transition-state theory on ωB97M-V//r2SCAN+rVV10 gives bis(ethylcyclopentadienyl)ruthenium adsorbed on a full inhibitor layer of hexamethyldisilazane (bound by SiMe3(NHSiMe3) + H* → SiC3H9* + SiC3H11N; 0.7 per nm²) on methylated amorphous SiO2 (a model of SiOCH), with 2.8 Si-CH3 and 1.4 OH per nm² (1.45 nm² cell) (remark: not checked against measurements; one patch of a glass that a learned potential made; the slab may have a lower form; with estimated vibrations) an Arrhenius desorption activation energy of the intact molecule at 250 °C of 0.72 eV, a log10 of the molecular desorption rate constant in s⁻¹ at 150 °C of 9.6, a log10 of the molecular desorption rate constant in s⁻¹ at 250 °C of 11.3 and a log10 of the molecular desorption rate constant in s⁻¹ at 350 °C of 12.4.
r2SCAN+rVV10 gives hexamethyldisilazane adsorbed on a-HfO2 with a surface OH coverage of 6.7 per nm² (lateral cell area: 1.19 nm²) (remark: one patch of a glass that a learned potential made) an adsorption-induced dipole moment per cell, positive if its positive end points away from the surface of 0.11 e Å, an adsorption-energy ZPE correction of 0.07 eV and a ΔS_ads^harm at 250 °C, 1 bar of -209 J/(mol K).
LAK on r2SCAN geometries predicts that an O atom (bonded to 1 Ga and 3 Zn; 2.73 Å from the defect) at an O vacancy holding two H (charge 0; as two H on metals; the missing O was bonded to 1 In, 1 Ga and 1 Zn; nearest metals Zn at 2.6 Å, In at 2.6 Å, Ga at 2.7 Å, Zn at 2.9 Å and Zn at 3.2 Å) in InGaZnO4 in a low-density amorphous state at 5.53 g/cm³ (remark: such values missed their lab check; a learned potential made the glass) has an electric quadrupole coupling constant C_Q of the O-17 nucleus of -1.93 MHz.
HSE06+rVV10 on r2SCAN+rVV10 geometries predicts that one lithium atom on an unsupported, defect-free monolayer of 1T-ZrS2 (adsorption site, 48-atom periodic sheet) (remark: the spin state depends on the k-mesh) has an energy of the highest occupied state referenced to the atom-side vacuum level of -4.94 eV and a LUMO energy relative to the vacuum level on the atom's side of -4.69 eV.
binary-encounter-Bethe (BEB) theory on Hartree-Fock orbitals with an ωB97M-V threshold gives gaseous cyclohexene (remark: not checked against measurements) a Maxwellian EII rate coefficient at kT_e = 2 eV of 3.5e-16 m³/s, a Maxwellian EII rate coefficient at kT_e = 3 eV of 2.7e-15 m³/s, a Maxwellian EII rate coefficient at kT_e = 5 eV of 1.8e-14 m³/s and a Maxwellian EII rate coefficient at kT_e = 10 eV of 9.6e-14 m³/s.
DFT (LDA) predicts that Gd/Ta co-substituted rutile TiO2 (1 Gd and 1 Ta per 8 f.u., each replacing one Ti) (minimum-energy configuration among those tried, relaxed to σ = 0, SG P1, ideal rutile axes a ≤ b, one domain, 0 K, constant strain) (remark: the same calculation in r2SCAN+rVV10 missed its lab check; the cell is polar, so this may be a frozen ferroelectric's response; undoped rutile TiO2 comes out much too soft) has an average static dielectric constant of 95.9, a static dielectric constant ε0 in the a direction of 94.2, a b-axis static k value of 100 and a static εr along c of 93.6.
PBEsol on HSE06 geometries gives the vacancy-vacancy pair (Vac_{O}–Vac_{O}) in sapphire (Al2O3) (charge -1, spin 1/2, about Ci symmetry, nucleus: Al with 3 O at 1.88 to 2.06 Å, with the most spin, mean of 2 alike) (remark: the isotropic part lacks core polarization) an isotropic hyperfine parameter a for ²⁷Al of 243 MHz and a ²⁷Al dipolar hyperfine coupling b (A∥ = a_iso + 2b) of 22.2 MHz.
r2SCAN on r2SCAN+rVV10 geometries gives an isolated slab with 5 metal-atom layers built from bulk P21/c Hf0.5Zr0.5O2 in the (-111) orientation (alternating Hf and Zr planes, 2 O replaced by NH per 44 Å² cell on each surface) (remark: not checked against measurements; sensitive to the arrangement of H) a magnitude of the vacuum potential step across the slab of 0.02 eV.
rev-vdW-DF2 predicts that CH4 adsorbed on Si-terminated C54-TiSi2(111) (remark: this method missed its lab check) has an E_ads (negative if bound) of -0.13 eV.
PBEsol on HSE06 geometries gives the Re interstitial (Re_{i}) in diamond cubic Si in Fd-3m (charge 0, spin 1/2, about D2 symmetry, nucleus: Si with 4 Si at 2.35 to 2.36 Å, 4.5 Å from the atom with the most spin, mean of 4 alike, the higher in isotropic coupling's size of 2 such) (remark: not a gapped ground state in this method; sensitive to the k-mesh) a net unpaired spin inside the atomic Voronoi polyhedron of 0.007 electrons.
optB88-vdW//r2SCAN+rVV10 predicts that the reaction Ru(C6H6)(chd) → Ru(C6H6)* + chd (Ru(C6H6)(chd) = (benzene)(1,3-cyclohexadiene)ruthenium) on amorphous MoO3 with an OH density of 4.1 nm⁻², as a model of native Mo oxide (lateral cell area: 1.46 nm²) (remark: not checked against measurements; one patch of a glass that a learned potential made) has a reaction energy to the fully separated products, referenced to the separated reactants of -0.67 eV.
r2SCAN-D4//ωB97X-D3(BJ) predicts that the gas-phase ion-pair formation e⁻ + SFBr → SBr⁺ + F⁻ + e⁻ (remark: not checked against measurements) has a reaction threshold energy from thermochemistry at 0 K of 9.36 eV.
r2SCAN+rVV10 gives the reaction C4H9O2* + H2 → C4H10O2 + H* at a full inhibitor layer of butanal (bound by butanal + H* → C4H9O*; 3.0 per nm²) on hydroxylated monoclinic ZrO2(-111) with 4.5 bridging OH nm⁻² (lateral cell area: 1.33 nm²) (remark: the reference surface relaxed to a lower form) a ZPE correction to the transition-state energy, relative to the separated reactants of 0.13 eV.
r2SCAN+rVV10 gives the etch step (*Ge)2(*GeH)GeH + HF(g) → (*Ge)2(*GeH)GeF + H2(g) (HF replacing H) on hydrogen-passivated Ge(100)-2×1 surface with one hydrogen atom on each dimer atom (periodic slab with a lateral area of 1.28 nm²) (remark: its k-points omit Γ, so the gap may be too wide) a vacuum-referenced highest occupied eigenvalue of the slab prior to the step of -4.92 eV, a slab LUMO energy vs. vacuum before the reaction step of -3.54 eV and a vacuum-referenced energy of the slab's highest occupied state after reaction and desorption of any volatile product of -5.22 eV.
r2SCAN+rVV10 predicts that RuO4 on p(2×2)-O/Ru(0001), 0.25 ML O in hcp hollows (coverage 0.99 per nm², reacted: split into RuO2 (on Ru) and 2 × O (on Ru), 2 Ru-O bonds opened) (remark: not checked against measurements; other products may be lower) has a reactive adsorption energy relative to the gas-phase molecule (negative = exothermic) of -4.76 eV.
ωB97M-V//PBE0-D3(BJ) predicts that the gas-phase reaction NbF4Cl → NbF4 + Cl (remark: not checked against measurements) has a bond dissociation enthalpy (BDE) at 298 K of 346.4 kJ mol⁻¹, a Gibbs free energy change of the reaction at 298 K and 1 bar of 305 kJ mol⁻¹, a Gibbs free energy change of the reaction at 500 K and 1 bar of 277 kJ mol⁻¹ and a Gibbs free energy change of the reaction at 700 K and 1 bar of 248 kJ mol⁻¹.
DFT-r2SCAN predicts that diffusive transport of cobalt along the Σ5[001](210) symmetric tilt GB in niobium (bcc) (remark: this method missed its lab check; may depend on the cell's width) has an Ea along [1-20], with any defect formation energy included of 2.44 eV, a change in diffusion activation energy from bulk to boundary (direction of lowest activation energy) of -0.86 eV and a ΔQ + E_seg for the direction of lowest activation energy, with ΔQ = Qgb − Q_bulk of -1.46 eV.
PBEsol + Boltzmann transport with a constant mean free path gives TlZr2C MAX phase (crystal structure from r2SCAN) (remark: the same calculation in r2SCAN missed its lab check; so anisotropic that a polycrystal's value can lie far from the mean) an initial slope dρ_H/dB of the ordinary Hall resistivity for B ∥ a at 295 K (negative if electron-like) of 11.4 ×10⁻¹⁰ m³/C, a low-field ordinary Hall coefficient RH at 295 K for B ∥ c of 5.41 ×10⁻¹⁰ m³/C and a direction-averaged ordinary low-field Hall coefficient RH at 295 K (negative for electrons) of 9.38 ×10⁻¹⁰ m³/C.
PBE0-D3(BJ)/SMD//B3LYP-D4 predicts that the aqueous reaction HCl + SiF(OH)2(OSiH3) → SiH3(OH) + SiFCl(OH)2 (undissociated molecules at 1 mol/L in pure water, no explicit solvent) (remark: checked against only a few measurements) has a free-energy change ΔG from reactants to products at 25 °C of 15.8 kJ mol⁻¹.
PBE0-D3(BJ)//ωB97X-D3(BJ) gives the insertion Zn(CH3)2(g) + SiF2(g) → Zn(SiF2CH3)(CH3)(g) a H(products) − H(reactants) at 298 K of -180.4 kJ mol⁻¹.
ωB97M-V//ωB97X-D3(BJ) predicts that the gas-phase dissociative ionization e⁻ + Ni(CO)3(thf) → Ni(CO)2(thf) + CO⁺ + 2 e⁻ (thf: tetrahydrofuran) (remark: not checked against measurements) has a reaction threshold energy from thermochemistry at 0 K of 15.14 eV.
r2SCAN with semicore states gives the 36 In atoms in amorphous In-Ga-Zn oxide (In:Ga:Zn = 2:1:1) (defect-free, quenched sample 2) (remark: such values missed their lab check, which had only other elements; a learned potential made the glass) an average magnitude of the ¹¹⁵In quadrupole coupling constant C_Q over all In atoms of 210 MHz, a mean abs(C_Q) of ¹¹⁵In (16 sites, In–O CN = 5) of 223 MHz and a mean abs(C_Q) of ¹¹⁵In (18 sites, In–O CN = 6) of 196 MHz.
DFT (LDA) predicts that zinc blende GaN with Y on 25% of the cation sites (stress-free, one quasi-random Ga36Y12N48 cell) (remark: not checked against measurements) has an a of 4.634 Å.
r2SCAN + T-matrix and Boltzmann transport gives a H-for-P substitution (H_{P}) in zincblende AlP in F-43m (q = +2, H relaxed off-site, no electron–phonon scattering) (remark: this method missed its lab check on dopants that give free carriers; the defect's scattering is probably a little low) a defect concentration nd that lowers κL by 10% at 300 K of 4.4e+18 per cm³ and a defect concentration nd that lowers κL by 50% at 300 K of 5.4e+19 per cm³.
DFT (LDA) predicts that wurtzite Al0.75Sc0.25N with Si on 4.17% of the cation sites and C on 4.17% of the anion sites (fully relaxed, single Al34Sc12Si2C2N46 SQS) has a c-axis longitudinal speed of sound under open-circuit conditions of 9.08 km/s.
RPBE//rev-vdW-DF2 predicts that the surface reaction MoOCl4_ads → MoCl4_ads + O_ads on Mo(110) with 23.2 × 10¹⁴ cm⁻² of preadsorbed B (simulation cell of 1.12 nm² in the surface plane) (remark: an earlier saddle may be higher) has an apparent activation barrier, referenced to the gas-phase reactant of -0.01 eV.
RPBE//rev-vdW-DF2 predicts that the reaction CCCCC* → CCC* + C2* on Rh(211) has an activation energy from the adsorbed reactant of 0.78 eV.
RPBE predicts that a Ge2O≡Si• center near the interface of HfO2/SiO2 with Si0.75Ge0.25(001) coherently strained to Si (0.4 Å into the Si0.75Ge0.25 from interface 4, the lower (001) face of Si0.75Ge0.25 against SiO2, total charge 0, reaction: Si-H + H′2 → Si-H′ + HH′) (remark: one path at one site in one model; the reactants have a lower arrangement; the same calculation in HSE06 missed its lab check) has an E_rel of the initial state (ref. charge-neutral passivated site alone and free H2) of 0.81 eV.
vdW-DF2 gives atomic F adsorbed on bare ZrN(100) (coverage 0.73 per nm²) (remark: the same calculation in r2SCAN+rVV10 missed its lab check) an adsorption energy E_ads (negative = exothermic) of -6.16 eV and an adsorption energy with respect to 1/2 F2(g) of -5.24 eV.
scalar-relativistic Hartree-Fock gives the H–Bi pair (neutral atoms, isolated) (state: lowest found, energy reference: free atoms) (remark: not checked against measurements) an E_int at R = 0.3 Å of 569.6 eV, an E_int at R = 0.35 Å of 396.5 eV, an E_int at R = 0.4 Å of 282.9 eV and an E_int at R = 0.45 Å of 205.9 eV.
ωB97M-V//ωB97X-D3(BJ) gives the gas-phase dissociation HfCp(NH2)⁻ → Hf(NH2) + Cp⁻ (remark: not checked against measurements) a ΔE of dissociation at 0 K of 2.75 eV.
ωB97M-V//ωB97X-D3(BJ) gives the gas-phase dissociation MgMe(OH)⁺ → Mg(OH) + CH3⁺ (remark: not checked against measurements) a ΔE of dissociation at 0 K of 3.54 eV.